Calculated properties

Mo(110) (clean surface), C atom (in CH3; bonded to 3 H, and to 3 Mo of the surface) of reacted HfCp2Me2 (split into C11H13Hf (on Mo) and CH3 (on Mo)), adsorption density 0.89 nm⁻² by PBEsol ΔSCF on r2SCAN+rVV10 geometries (remark: not checked against measurements; other products may be lower) → core-level C 1s binding-energy shift (relative to C bonded to 3 H and Hf in gaseous HfCp2Me2, after adding the adsorbate-free surface's work function) 0.57 eV
bare (100) face of W, one impact of a neutral 15 eV He atom, incident along the normal, on a line that passes 1.81 Å from W at the top and 1.89 Å from W at the top, slab at 0 K, at the moment of the greatest force on the projectile by r2SCAN (remark: not checked against measurements; one trajectory, not a mean) → potential energy (relative to the slab at rest and the projectile far away) 11.92 eV
amorphous SiO2 with 4.1 OH per nm², MoO2Cl2 adsorbed on a full inhibitor layer of pivalic acid (bound by tBuCOOH + OH* → C5H9O2* + H2O; 2.8 per nm²), less one molecule per cell,, 1.45 nm² cell, gas at 10 Pa by transition-state theory on rev-vdW-DF2//r2SCAN+rVV10 (remark: not checked against measurements; one patch of a glass that a learned potential made; the slab has a lower form; with estimated vibrations) → log10 of the equilibrium fractional coverage by the intact molecule, ignoring reactions (400 °C) -10.7
a-Ta₂O₅ with 4.7 OH/nm², reaction O-Hf(NEtMe)3* + H2O → O-Hf(NEtMe)2(OH)* + HNEtMe (co-reactant's ligand exchange; following O-H* + Hf(NEtMe)4 → O-Hf(NEtMe)3* + HNEtMe; the grafted Hf is bonded to one O and one OH of the surface), A = 1.27 nm² per surface cell by transition-state theory on HSE06-D3(BJ)//r2SCAN+rVV10 (remark: r2SCAN+rVV10 missed its lab check on barriers; a barrierless path may exist; a higher saddle may lie on the way; one patch of a glass that a learned potential made) → log10 of the rate of crossing the barrier in s⁻¹ (from the gas at 1 Torr, per free site, 100 °C) 2.0, log10 of the rate of crossing the barrier in s⁻¹ (from the gas at 1 Torr, per free site, 200 °C) 1.9, log10 of the rate of crossing the barrier in s⁻¹ (from the gas at 1 Torr, per free site, 300 °C) 1.8, log10 of the rate of crossing the barrier in s⁻¹ (from the gas at 1 Torr, per free site, 400 °C) 1.8, log10 of the rate constant of crossing the barrier in s⁻¹ (from the adsorbed state, 100 °C) 2.3, log10 of the rate constant of crossing the barrier in s⁻¹ (from the adsorbed state, 200 °C) 4.4
(101̄4) surface of FeCl₂, top Fe atom (originally bonded to 5 Cl), surface area of 1.50 nm² per cell by r2SCAN+rVV10 → Bader charge of the Fe atom 1.30 e, length of the Fe atom's shortest bond to the surface 2.31 Å
the reactant complex of the gas-phase abstraction AlH(CH3)2 + CH3 → AlH(CH2)(CH3) + CH4, doublet by PW6B95-D3(BJ)//ωB97X-D3(BJ) (remark: not checked against measurements) → enthalpy at 298 K relative to the separated reactants -29.3 kJ/mol
gas-phase reaction MoO2Br2 + cyclo[NHSiH2NHSiH2] → MoO2(cyclo[NSiH2NHSiH2])Br + HBr, second reactant: a molecular model of a silazane ring of two Si; surface modeled: silicon nitride by r2SCAN-D4//ωB97X-D3(BJ) (remark: not checked against measurements; a structure keeps a stray imaginary mode) → activation enthalpy at 298 K (from separated reactants, singlet path) 40.3 kJ/mol
Si(OEt)4 adsorbed on hydroxylated anatase TiO2(001), with 4.7 terminal OH per nm², molecular adsorbate, areal density 0.78 nm⁻² by r2SCAN+rVV10 (remark: not checked against measurements; the real surface's reconstruction is left out) → adsorption energy (negative if bound) -1.80 eV
one Li atom on a substrate-free InSe single layer with an isolated Se vacancy in the uppermost Se plane, adsorption site on approach from below by r2SCAN+rVV10 (remark: this method missed its lab check) → height above the sheet's mid-plane -3.87 Å
electron-attachment-induced fragmentation of vapor-phase MnOBr into MnBr⁻ and neutral O by r2SCAN-D4//ωB97X-D3(BJ) (remark: not checked against measurements) → thermochemical threshold energy at 0 K 3.08 eV
bixbyite Y₂O₃, B_Y, substitutional 8a site bonded to 6 O, mean bond length at the site 2.28 Å, atoms exchanged with the pure elemental phases by HSE06 (remark: a hybrid suits this metal reservoir poorly; not checked against measurements) → formation energy with Fermi level in mid gap 5.27 eV, most stable charge with Fermi level in mid gap 0.00 e, formation energy with Fermi level at valence band top (charge +4) 1.91 eV, formation energy with Fermi level at valence band top (charge +3) 2.62 eV, formation energy with Fermi level at valence band top (charge +1) 4.27 eV, formation energy with Fermi level at valence band top (charge 0) 5.27 eV
perovskite BaTiO₃:Y,F (1 Y_Ti + 1 F_O per 8 f.u.), stress-free P1 cell, most stable ordering found, pseudocubic frame with a ≤ b ≤ c by LDA (remark: not checked against measurements; the cell is polar, so this may be a frozen ferroelectric's response; includes local shifts around the defects) → ionic polarization from formal charges 14.5 μC/cm²
isolated neutral Zr–Os atom pair, classical trajectories on the repulsive branch of the lowest potential curve found, at the stated c.m. energy by scalar-relativistic ωB97M-V (remark: not checked against measurements) → momentum-transfer cross section (at 100 eV) 4.71 Å², momentum-transfer cross section (at 300 eV) 3.23 Å², momentum-transfer cross section (at 1000 eV) 1.92 Å², momentum-transfer cross section (at 3000 eV) 1.07 Å²
HCl-adsorbed bixbyite In₂O₃(111) (0.6 HCl/nm², initially bare), surface area of 1.78 nm² per cell by r2SCAN+rVV10 (remark: from a provisional projection) → mean H-O ICOHP (added H bonded to 1 O) -9.32 eV, mean H-O bond order ICOBI (added H bonded to 1 O) 0.82
AgCl(100), reaction Ag(SMe2)* + Cl* → Ag vacancy + AgCl(SMe2)(g) at a top Ag atom (originally bonded to 4 Cl), 1.81 nm² cell by ωB97M-V//r2SCAN+rVV10 (remark: not checked against measurements; the whole slab distorted, so it may not be the real surface) → desorption energy of the etch product 2.73 eV
process SbH₂I(g) + e⁻ → SbH₂(g) + I⁺(g) + 2e⁻ by CCSD(T)//ωB97X-D3(BJ) (remark: not checked against measurements) → thermochemical threshold energy at 0 K 12.28 eV
brookite TiO2 with 1 Al for Ti and 1 Sb for Ti in 8 formula units, stress-free P1 structure, lowest-energy arrangement identified by HSE06 on r2SCAN+rVV10 geometries (remark: not checked against measurements; the brookite cell's phonons weren't tested) → calculated band gap 4.12 eV
gaseous SbI2⁻, triplet, anion of: antimony diiodide by ωB97X-D3(BJ) (remark: a ground state's spin is unsure) → Sb-I distance (center to ligand) 2.929 Å, I-Sb-I angle 180 degrees
a-InGaZnO₄ model prepared by cooling at 3 K/ps, O atom (bonded to 1 In, 1 Ga and 2 Zn; 3.07 Å from the defect) at an O vacancy (charge +2; the missing O was bonded to 1 In, 1 Ga and 2 Zn; nearest metals Zn at 2.1 Å, Zn at 2.3 Å, In at 2.5 Å, Zn at 3.0 Å and Ga at 3.1 Å) by LAK on r2SCAN geometries (remark: such values missed their lab check; a learned potential made the glass; includes a lasting rearrangement of the glass) → quadrupole coupling C_Q of ¹⁷O -1.38 MHz
gas-phase reaction BPh3 → BPh2 + Ph by r2SCAN-D4//PBE0-D3(BJ) (remark: not checked against measurements) → bond dissociation enthalpy at 298 K 450.0 kJ/mol
otherwise H-terminated Si(110), reaction GeH3Cl(g) → GeH3* + Cl* (dissociative adsorption) at two bonded surface atoms (bare Si and bare Si), A = 1.25 nm² per surface cell by r2SCAN+rVV10 (remark: this method missed its lab check on barriers) → activation barrier (from the adsorbed state) 0.08 eV, transition-state energy (relative to the separated reactants) -0.45 eV, reverse barrier 2.36 eV, overall barrier (largest rise from any state to a later one) 0.08 eV
Co(0001) (clean surface), surface Co atom (bonded to H and 9 Co; level with the adsorbate-free surface's top heavy atom; one of 4 alike) beside reacted CoCp2 (split into C10H8Co (on Co) and 2 × H (on Co)), adsorption density 1.19 nm⁻² by r2SCAN ΔSCF on r2SCAN+rVV10 geometries (remark: its lab check passed, but had no case like this; its calibration, in a metal, may not carry over; other products may be lower; about the mean of a spin-split line) → core-level Co 2p3/2 binding energy (from the Fermi level, calibrated to one measured line) 778.36 eV
a free-standing (111) film of 5 cation layers cut from polar orthorhombic (Pca21) HfO2, polar axis c, at +3% biaxial strain, bare by r2SCAN on r2SCAN+rVV10 geometries (remark: not checked against measurements; includes the effect of the field from its faces' net charge) → excess energy per surface area (mean of both faces, relative to the equally strained crystal) 1.548 J/m², energy relative to the bulk monoclinic (P21/c) phase without strain 577.4 meV per cation
a shorted capacitor of wurtzite GaN (0001) between Ta-ended TaC(111) electrodes, 8 cation planes thick, rock-salt TaC strained to fit the film, single domain by r2SCAN+rVV10 (remark: not checked against measurements; an interface reacted; a band edge is near the Fermi level in r2SCAN+rVV10, so carriers may spill into the film) → out-of-plane electric field in the film (negative if it opposes the polarization) -1.7 MV/cm
gas-phase dissociative electron attachment e⁻ + In(Me-amd) → In⁻ + Me-amd, Me-amd: N,N'-dimethylacetamidinato by r2SCAN-D4//ωB97X-D3(BJ) (remark: not checked against measurements; an atom's spin-orbit lowering may be too small) → thermochemical threshold energy at 0 K 2.67 eV
Si₂N₂O (space group Cmc2₁), F_O-F_O associate, charge state 0, C1 symmetry by r2SCAN → mean distance from F to 2 Si neighbours (for the defect's F with the longer distance to its nearest Si) 1.793 Å, bond length F-Si (the shortest at the defect) 1.745 Å, net spin moment 0 μB
the reaction Ru(EtCp)(dmpd)* → Ru(dmpd)* + (EtCp)* on Ru(0001) precovered with 0.6 (EtCp) per nm², 1.59 nm² cell, dmpd: 2,4-dimethylpentadienyl by rev-vdW-DF2 (remark: this method missed its lab check on clean surfaces' barriers; DFT didn't follow the whole path; the saddle is mainly another motion than the bond's breaking; the clean surface's value is doubtful) → energy of the transition state less that on the clean surface, both relative to the gas 0.40 eV
Ni₂Al₃ (space group P3̄m1), Si_Al, Al site with multiplicity 1 and Wyckoff letter a by r2SCAN + defect scattering theory (remark: not checked against measurements) → residual resistivity in the dilute limit (averaged over directions) 1.47 μΩ cm per at.%, residual resistivity in the dilute limit (along a) 1.00 μΩ cm per at.%, residual resistivity in the dilute limit (along c) 2.40 μΩ cm per at.%
amorphous indium-gallium oxide (1:2 In:Ga), In atom (neighbours O at 2.04, 2.13, 2.14, 2.23 and 2.23 Å; nearest metal Ga at 2.95 Å; 4.39 Å from the defect) at an O vacancy (charge +1; the missing O was bonded to 1 In and 2 Ga; nearest metals Ga at 1.8 Å, Ga at 1.9 Å, In at 2.0 Å, Ga at 3.0 Å and Ga at 3.3 Å) by LAK on r2SCAN geometries (remark: a learned potential made the glass; this form is never the stable one in HSE06) → net s spin on the atom (in its PAW sphere) 0.005 electrons, net p spin on the atom (in its PAW sphere) 0.002 electrons, net d spin on the atom (in its PAW sphere) 0.000 electrons
gaseous AsO(OH)2, name: dihydroxooxoarsenic by PBE0-D3(BJ)//ωB97X-D3(BJ) (remark: not checked against measurements) → vertical ionization energy 10.36 eV, adiabatic ionization energy 9.10 eV, vertical electron affinity 2.48 eV, adiabatic electron affinity 3.18 eV, anion vertical detachment energy 3.49 eV
gaseous GeCl3Br⁻, doublet, anion of: bromotrichlorogermane by ωB97X-D3(BJ) → largest Cl-Ge-Cl angle 101 degrees
gas-phase dissociation c-C4HF7⁺ (rearranged) → c-C4F7⁺ + H, parent molecule: heptafluorocyclobutane by ωB97M-V//ωB97X-D3(BJ) (remark: not checked against measurements) → dissociation energy at 0 K 3.24 eV